C substituting for Si at the coincidence interface of Pnma NiSi(010) with two sheets of graphene, one solute atom per 1.13 nm², matched at 4:21 surface cells, rotated by 12.6°, graphene strained by 2.4% and 1%; r²SCAN+rVV10 (remark: not checked against measurements; an idealized interface, with no sites tried inside the graphene; a lower, rearranged form isn't counted); E_seg^FS, substitutional solute from bulk NiSi to the NiSi fracture surface (negative = bound) -1.58 eV